First-principles data

DFT (PBEsol) predicts that Ru diffusion along the Σ5 (001) twist grain boundary in fcc Rh (remark: the same calculation in r2SCAN missed its lab check) has a Ru_Rh–V_Rh pair migration barrier along [310] of 1.03 eV and a Ru_Rh–V_Rh pair migration barrier along [1̄30] of 0.78 eV.